First-principles data

DFT (r2SCAN) predicts that Mn₂Ti (P6₃/mmc, No. 194) has a theoretical density of 6.16 g/cc, an energy above the convex hull of competing phases of -41 meV per atom, an atomisation energy per atom of 3.85 eV atom⁻¹ and a density of states at the Fermi level of 0.56 per eV per atom.